Calculated properties

We ran DD-PBE0 on HSE06 geometries on substitutional Au on the Hf site in ordered Hf0.5Zr0.5O2 (space group Pc, no. 7) (polar orthorhombic phase, Hf and Zr in alternate (001) planes, charge -2, spin 1/2, about C1 symmetry, nucleus: O with 1 Zr at 2.07 Å, 1 Hf at 2.08 Å and 1 Au at 2.09 Å, 2.09 Å from the atom with the most spin) and found that its ¹⁷O Fermi contact term is -64.1 MHz, its anisotropic part b of the ¹⁷O hyperfine interaction (A∥ = a_iso + 2b) is -17.1 MHz, its C_Q(¹⁷O) is -4.44 MHz and its site spin magnetisation (Voronoi-cell integration) is 0.104 electrons.
When argon at the Σ9 (114)[1-10] symmetric tilt grain boundary in bcc molybdenum (area per solute atom of 0.84 nm²) is calculated with r²SCAN (remark: not checked against measurements), the surface segregation energy from a substitutional site in bulk Mo, solute at its most stable site on either fracture surface (negative if bound) is -8.64 eV.
When the reaction AlCH3(g) + H* → AlH(CH3)* (insertion in a surface bond) at a surface Si atom on H-terminated 2×1 surface of 3C-SiC(001) (1.52 nm² supercell) is calculated with transition-state theory on r²SCAN+rVV10 (remark: not checked against measurements), the log₁₀ of the rate of crossing the barrier from the gas, per free site, in s⁻¹, at p = 1 Torr and T = 1100 °C is 2.0, the log₁₀ of the rate of crossing the barrier from the gas, per free site, in s⁻¹, at p = 1 Torr and T = 1350 °C is 2.2, the log₁₀ of the rate of crossing the barrier from the gas, per free site, in s⁻¹, at p = 1 Torr and T = 1600 °C is 2.4, the log10(k/s⁻¹) from the adsorbed state at 1100 °C is 10.3, the log10(k/s⁻¹) from the adsorbed state at 1350 °C is 10.7 and the log10(k/s⁻¹) from the adsorbed state at 1600 °C is 11.0.
When a Si dangling bond (backed by three C) with added Br near the interface of SiO2 on the polar faces of 4H-SiC (0.8 Å into the 4H-SiC from interface 1, the Si face, (0001), of 4H-SiC against SiO2) is calculated with HISS (remark: one site in one model; shallow levels aren't counted; a lower structure may be missing; its depth differs with its charge), the q (stable for all E_F in the 4H-SiC gap) is 0.00 e.
When the aqueous cleavage of the Ga-N bond of GaF2(H2O)-NHGa(OH)2(H2O) (a cluster model of GaN) by OH⁻ (3 further explicit waters, etchant at 1 mol/L, hydrolysis) is calculated with B3LYP-D4/C-PCM (remark: this method missed its lab check; the metal has fewer neighbors than in many solids, so may react far more easily than its film; the metal may hold too few waters; ωB97M-V's barriers on metals are below measured ones; forms with a further bridge, which can be much lower, were left out), the free energy difference at 25 °C between the two points that fix the ωB97M-V barrier (upper minus lower) is 52.7 kJ/mol.
When the recoil ejection of H3O from the surface of initially clean m-HfO2(-111) carrying 10.7 added HBr per nm² (single trajectory, 6.125 eV kick to the whole H3O along the outward normal, not covalently bound, O 1.57 Å below the topmost atom, 1.31 nm² surface cell at 0 K) is calculated with r²SCAN molecular dynamics, the surface-normal KE of H3O at 50.57 fs is 3.65 eV, the surface-normal KE of H3O at 58.52 fs is 3.32 eV, the surface-normal KE of H3O at 68.17 fs is 2.98 eV and the surface-normal KE of H3O at 76.78 fs is 2.71 eV.
We ran RPBE ΔSCF on r²SCAN+rVV10 geometries on a surface W atom (bonded to 10 W, and to C and O of the adsorbate; 0.1 Å above the adsorbate-free surface's top heavy atom) beside the adsorbed product of the step Cu(acac)2 → Cu(acac)* + acac* on clean W(110) (adsorbate coverage of 0.88 per nm²) (remark: its lab check passed, but had no case like this; the product may have lower forms) and found that its W 4f7/2 BE (vs. E_F, one-point calibration to experiment) is 31.42 eV and its W 4f7/2 CLS relative to the substrate component is 0.03 eV.
When a Ga atom (bonded to 4 O; 3.93 Å from the defect) at an O vacancy holding two H (charge 0; as two H on metals; the missing O was bonded to 3 Ga and 1 Zn; nearest metals Ga at 1.7 Å, Ga at 2.0 Å, Ga at 2.4 Å, Zn at 2.7 Å and Ga at 3.5 Å) in amorphous multicomponent oxide with In, Ga and Zn cations in a mole ratio of 1:4:1 is calculated with LAK on r²SCAN geometries (remark: such values missed their lab check; a learned potential made the glass), the ⁷¹Ga NMR quadrupolar coupling parameter C_Q is -13.8 MHz.
When an O atom (in C5H2F6O2; bonded to C, and to Ge of the surface; accepting an H bond from O) of reacted hexafluoroacetylacetone (enol) (turned into C5H3F6O3 (with OH from the slab, on Ge)) on Ge(100)-(2×1) with every dimer capped by one OH and one H, the OH groups aligned on one side of the row (adsorbate coverage of 0.78 per nm²) is calculated with r²SCAN ΔSCF on r²SCAN+rVV10 geometries (remark: not checked against measurements; other products may be lower), the core-level O 1s binding-energy shift relative to O bonded to C in gaseous Hhfac is -2.59 eV, the initial-state part of the O 1s shift (relative to O bonded to C in gaseous Hhfac) is -0.60 eV and the O 1s CLS, final-state (screening) term, relative to O bonded to C in gaseous Hhfac is -1.99 eV.
We ran r²SCAN+rVV10 on rev-vdW-DF2 geometries on an ordered monolayer of the amine C8H19N (R-NH2 → RNH2*, R = octyl) on clean Ta(110) (3.72 molecules/nm², 2 per cell) (remark: not checked against measurements) and found that its reaction energy per molecule relative to the uncoated surface and gas-phase molecules (negative = favorable) is -1.73 eV and its work function Φ of the uncoated substrate is 5.01 eV.
When SiI(CH3)3 + HI → SiI2(CH3)2 + CH4 (gas-phase protonolysis) is calculated with transition-state theory with Eckart tunneling on PW6B95-D3(BJ)//ωB97X-D3(BJ) (remark: the same calculation in ωB97M-V missed its lab check on rates), the common logarithm of the high-pressure limiting rate coefficient in cm³ molecule⁻¹ s⁻¹ at 100 °C is -33.8, the common logarithm of the high-pressure limiting rate coefficient in cm³ molecule⁻¹ s⁻¹ at 200 °C is -29.6, the common logarithm of the high-pressure limiting rate coefficient in cm³ molecule⁻¹ s⁻¹ at 300 °C is -26.8 and the common logarithm of the high-pressure limiting rate coefficient in cm³ molecule⁻¹ s⁻¹ at 400 °C is -24.8.
We ran r²SCAN on substitutional Si on the La site adjacent to an O interstitial in hexagonal lanthanum oxide (space group P-3m1, no. 164) (q = -1, 4-fold coordinated O site, host O–La bond lengths 2.37–2.45 Å) and found that its Q_O (Bader, single atom at r = 1.6 Å from the defect centre) is -1.56 e, its average Bader charge of 2 O atoms 1.7 Å from the defect center is -1.56 e, its Q_O (Bader, single atom at r = 2.4 Å from the defect centre) is -1.35 e, its Q_O (Bader, single atom at r = 2.6 Å from the defect centre) is -1.53 e, its average Bader charge of 2 La atoms 3.0 Å from the defect center is 2.08 e and its Q_La (Bader, single atom at r = 3.1 Å from the defect centre) is 2.08 e.
We ran harmonic transition-state theory on RPBE//rev-vdW-DF2 on bond cleavage in BH3* to yield BH2* and H* on Ru(10-15) with an acetylacetonate adlayer of 1.8 ligands nm⁻² (1.69 nm² cell, acac: acetylacetonate) (remark: the barrier may be too high, as the path starts above the reactants' lowest state; any barrier to entering the layer is left out) and found that its log10 of the reactive sticking probability at 300 °C, assuming no blocking by the layer is 0.0.
When an In atom (bonded to 5 O; to 6 O without the defect; 3.59 Å from the defect) at an O vacancy with one H 2.3 Å away (charge -1; as H on metal; the missing O was bonded to 4 In; the metals nearest to the vacant site are Ga at 1.6 Å, In at 2.2 Å, In at 2.3 Å, In at 2.6 Å and In at 3.7 Å) in amorphous In-Ga oxide (In:Ga = 3:1) is calculated with HSE06 on r²SCAN geometries (remark: such values missed their lab check, which had only other elements; a learned potential made the glass; it may ionize in a larger cell; metals trap two of the electrons, and in HSE06 such forms are almost never as stable as charge +1), the ¹¹⁵In nuclear quadrupole coupling constant (C_Q) is 351 MHz.
We ran RPBE on chromium segregated at the Mo(001)∥TiN(001) coincidence interface (1 solute per 0.79 nm², 8:9 surface unit cell match, twist angle 45°, TiN strain -0.7% and -0.7%) (remark: the same calculation in r2SCAN missed its lab check; an idealized interface, with no sites tried inside the TiN) and found that its ΔW_sep per solute atom (Rice-Wang), solute on the TiN fracture surface, negative for embrittlement is 3.19 eV.
We ran PBE0-D3(BJ)/SMD//B3LYP-D4 on acid hydrolysis of the Si–O bond in the SiO2 cluster model SiF3-OSiH3 by aqueous H3O⁺ (1 extra explicit H2O, 1 M etchant, associative mechanism) (remark: this method missed its lab check; with so few waters the barrier may be far off) and found that its Gibbs free energy barrier at 25 °C (largest rise from the reactants or any preceding minimum) is 109.6 kJ/mol and its lg(k/s⁻¹) per bond from Eyring theory at 25 °C and c(etchant) = 1 mol/L is -6.4.
We ran binary-encounter-Bethe (BEB) theory on G0W0 levels//ωB97X-D3(BJ) on gaseous SbH2F (name: fluorodihydridoantimony) (remark: not checked against measurements) and found that its electron impact energy at maximum σ_ion is 74 eV.
We ran RPBE on rescaled r²SCAN geometries on He bound to the Ta vacancy in ditantalum nitride (space group P-31m, no. 162) (He coordinated by 3 N) (remark: not checked against measurements) and found that its binding energy E_b between the vacancy and the He interstitial (zero-point vibrations omitted, positive if binding is favourable) is 3.70 eV and its He–vacancy binding energy (relative to interstitial He, positive for attraction, with r2SCAN ZPE correction) is 3.71 eV.
We ran HSE06 (relaxed in HSE06) on missing oxygen atom in amorphous Ga-Zn oxide with an Ga-to-Zn atomic ratio of 1:5 (150-atom model no. 7) (remark: a learned potential made the glass; not checked against measurements; the RPA puts such levels lower in energy) and found that its energy separation E_C − E_T for the +2/0 transition between the lowest-energy sites of the two charge states is -0.13 eV.
We ran LAK ΔSCF on r²SCAN geometries on a random atom in Ga-Zn-O in the amorphous phase (Ga:Zn at. ratio 1:2) (without defects) (remark: not checked against measurements; a learned potential made the glass) and found that its O 1s XPS binding-energy shift from the element's average in the defect-free film (mean over the 6 sites 4-fold coordinated by Zn) is -0.12 eV, its mean shift in Zn 2p core-electron binding energy (ΔCEBE) across 14 sites, measured from the zinc average in the defect-free film is 0.11 eV, its shift in Zn 2p core-electron binding energy (ΔCEBE) from the Zn average of the film without defects, minimum of 14 sites is -0.58 eV, its XPS binding-energy shift of Zn 2p from the zinc average in the defect-free film (highest value among 14 sites) is 0.58 eV, its site-to-site variation (1σ) in the Zn 2p core-level shift across 14 sites is 0.28 eV and its Zn 2p XPS binding-energy shift from the element's average in the defect-free film (mean over the 9 sites 4-fold coordinated by O) is 0.08 eV.
When vacancy-assisted Cr migration in titanium trialuminide (space group I4/mmm, no. 139) (starting from an Cr_Al–V_Al pair, whose minimum-energy arrangement puts Cr on the Ti sublattice) is calculated with optB86b-vdW on r²SCAN geometries, the local magnetic moment on Cr in the transition state is 2.46 μB.
We ran HSE06 on Cl_O in amorphous Ga-Zn oxide (Ga:Zn = 2:1) (remark: a learned potential made the glass; not checked against measurements; a lower hop is often missed; one hop doesn't show how mobile it is) and found that its spread (standard deviation) across sites of the lowest one-hop diffusion barrier of Cl, charge +1 is 0.87 eV.
We ran RPBE//rev-vdW-DF2 on the elementary step SiH2I2* → SiH2I* + I* on CoSi2(111) (Si termination) with PF3 pre-adsorbed at 1.8 per nm² (supercell area of 1.12 nm²) (remark: any barrier to entering the layer is left out) and found that its transition-state energy relative to the gas-phase reactant is 0.90 eV.
We ran r²SCAN on an O atom (neighbours Ga at 1.89 Å (which has 3 O), Ga at 1.98 Å (5 O), Zn at 2.04 Å (4 O), Zn at 2.24 Å (5 O); 3.48 Å from the defect) at an O vacancy holding one H (charge 0; as H on metal; the missing O was bonded to 2 In, 1 Ga and 1 Zn; nearest metals In at 2.0 Å, Zn at 2.2 Å, Ga at 2.4 Å, In at 2.9 Å and Ga at 3.5 Å) in amorphous multicomponent oxide with In, Ga and Zn cations in a mole ratio of 2:3:1 (remark: not checked against measurements; a learned potential made the glass; it may ionize in a larger cell; this form is never the stable one in HSE06) and found that its oxygen-17 isotropic hyperfine coupling (HFC) is -65.0 MHz, its oxygen-17 principal hyperfine parameter A of smallest magnitude is -45.0 MHz, its oxygen-17 principal hyperfine parameter A of intermediate magnitude is -46.0 MHz and its ¹⁷O HFC tensor principal value of greatest magnitude is -105 MHz.